LDA gives yttrium orthoniobate (YNbO4) (#115) (P = 12 GPa) (remark: doubtful) a mean electron effective mass of 0.52 m_e.

PBE+D3(BJ) predicts that anti-K2NiF4-type Ca4Sb2O (+1.6% biaxial strain parallel to (001), zero out-of-plane strain) has a mean electron effective mass of 0.21 m_e.

PBEsol predicts that ordered Sc0.5Al0.5N (#123) (applied [100]–[001] shear of +1.5%) has a mean electron effective mass of 0.20 m_e.

r²SCAN gives ruthenium tetraoxide (RuO4) (#15) (biaxial ε∥ = +0.75%, (100) plane) a mean electron effective mass of 2.39 m_e.

PBE gives Ba3HfTi2O9 (#25) (uniaxial strain ∥ [010]: -1.6%) a mean electron effective mass of 0.83 m_e.

PBEsol gives rutile titanium(IV) oxide (#136) (applied [001]–[100] shear of +1.5%) (remark: doubtful) a mean electron effective mass of 0.82 m_e. Measurements on unstrained TiO2 (anatase, I41/amd) find an electron mass of 1 m_e (smallest effective mass, slightly oxygen-deficient).

PBEsol gives GeSi3 (R3m) (+2.4% uniaxial strain along [0001], other dimensions held) a mean electron effective mass of 0.27 m_e.

PBE gives C5SiN8 (#82) a mean electron effective mass of 0.74 m_e.

LDA predicts that Ga2S2Te (#109) (remark: doubtful) has a mean electron effective mass of 0.39 m_e.

LAK predicts that KBiHf2O6 (#121) has a mean electron effective mass of 0.47 m_e.

PBE predicts that cubic SrZrO3 (Pm-3m) has a mean electron effective mass of 0.51 m_e.

SCAN predicts that cubic strontium difluoride (#225) has a mean electron effective mass of 0.52 m_e.

LDA gives CuZn2AlSe4 (#121) a mean electron effective mass of 0.10 m_e.

PBEsol predicts that Sr2HfTiO6 (Amm2) (-1.2% uniaxial strain along [100]) has a mean electron effective mass of 2.31 m_e.

PBE+rVV10L predicts that Cd2WMoO8 (#3) (uniaxial strain ∥ [001]: +1.2%) (remark: doubtful: the k-points may have missed a band edge, or a crossing of bands) has a mean electron effective mass of 1.53 m_e.

PBE predicts that AsCuS2 (#156) (remark: doubtful) has a mean electron effective mass of 0.15 m_e.

r²SCAN gives Cd3Be3S5Se (#156) (uniaxial strain ∥ [0001]: +2%) a mean electron effective mass of 0.27 m_e.

PW91 gives Cu3TeS3Cl (#160) (biaxial ε∥ = -1.6%, (10-10) plane) a mean electron effective mass of 0.36 m_e.

WC gives B1 strontium monoselenide a mean electron effective mass of 0.37 m_e.

PBE gives AgAl5S8 (#216) (P = 9 GPa) a mean electron effective mass of 0.27 m_e.

LDA+SOC predicts that cubic perovskite sodium metatantalate (P = 16 GPa) has a mean electron effective mass of 0.36 m_e.

GFN1-xTB (tight binding) gives ordered Sn0.2Si0.8C (#156) (biaxial ε∥ = +0.75%, (0001) plane) a mean electron effective mass of 0.59 m_e.

vdW-DF-cx gives ordered Ge0.25Si0.75O2 (#47) (+2.4% biaxial strain parallel to (001), zero out-of-plane strain) a mean electron effective mass of 0.35 m_e.

r²SCAN+rVV10 gives a sheet of Zr2S3Se a mean electron effective mass of 0.51 m_e.

AM05 gives α-bismuth trioxide (remark: doubtful) a mean electron effective mass of 0.95 m_e.

PBEsol predicts that lithium metaaluminate (LiAlO2) (#12) (fixed LiCrO2 cell) has a mean electron effective mass of 0.48 m_e.

PBEsol predicts that Tl3ClBr2 (#187) has a mean electron effective mass of 0.28 m_e.

PBE+D3(BJ) predicts that InGa3Se3S (P3m1) has a mean electron effective mass of 0.12 m_e.

PBE gives ordered Ge0.125Si0.875 (#160) (biaxial ε∥ = +1.6%, (0001) plane) a mean electron effective mass of 0.28 m_e.

mBJ gives BaSrZr2O6 (#63) a mean electron effective mass of 0.69 m_e.

PBEsol gives an atomically thin sheet of Hf2ZrS5Se (remark: doubtful) a mean electron effective mass of 0.45 m_e.

PBE predicts that Sr4ZrTi3O12 (#47) (P = 4 GPa) has a mean electron effective mass of 0.59 m_e.